With RPBE//rev-vdW-DF2, we obtain for the reaction Al(N(CH3)2)(CH3)* → Al(CH3)* + N(CH3)2* on Mo(111) a transition-state energy relative to the adsorbed reactant of 0.35 eV.
With RPBE//rev-vdW-DF2, we obtain for CHCHCHCHCH* → CHCHCHCHC* + H* on Ru(101̄1) a transition-state energy relative to the adsorbed reactant of 0.30 eV.
With RPBE//rev-vdW-DF2, we obtain for the reaction cyclo[CCH(O)CHCHCHCH2]* → cyclo[CCH(O)CHCHCHCH]* + H* on Rh(211) a transition-state energy relative to the adsorbed reactant of 0.87 eV.
With r2SCAN+rVV10//rev-vdW-DF2, we obtain for the reaction (CH3)3CNH2* → (CH3)3CNH* + H* on Si-terminated hexagonal MoSi2(10-11) (remark: the same calculation in rev-vdW-DF2 missed its lab check) a transition-state energy relative to the adsorbed reactant of 0.77 eV and an energy of the activated complex relative to the reactant in the gas phase of -0.60 eV.
With RPBE//rev-vdW-DF2, we obtain for cyclo[CCH(O)CHCHCHCH]_ad → CHCHCHCHCCHO_ad on the (211) surface of Ir a transition-state energy relative to the adsorbed reactant of 0.18 eV.
With rev-vdW-DF2, we obtain for the loss of one H atom from adsorbed SiH₂ to the Ni/Si-terminated NiSi(111) surface, leaving SiH* and H* (remark: this method missed its lab check; the saddle has no imaginary mode on a rigid slab; the surface itself rearranges) a transition-state energy relative to the adsorbed reactant of 0.30 eV.
With RPBE//rev-vdW-DF2, we obtain for the reaction Ir(EtCp)(cod)* → Ir(cyclo[C(CHCH3)CHCHCHCH])(cod)* + H* on Al/Ir-terminated IrAl(110) (cod: 1,5-cyclooctadiene) (remark: the reactant is unbound in this method, so this means little) a transition-state energy relative to the adsorbed reactant of 0.92 eV.
Calculations on the reaction Mo(NH2)Cl5* → Mo(NH2)Cl4* + Cl* on Mo/N-terminated β-Mo2N(001) with rev-vdW-DF2 (remark: this method missed its lab check) yield a transition-state energy relative to the adsorbed reactant of 0.25 eV.
Calculations on the reaction AlI2* → AlI* + I* on Al-terminated Al3Ta(110) with r2SCAN+rVV10//rev-vdW-DF2 (remark: the same calculation in rev-vdW-DF2 missed its lab check; the top lies below the separated reactants or products) yield a transition-state energy relative to the adsorbed reactant of 0.41 eV.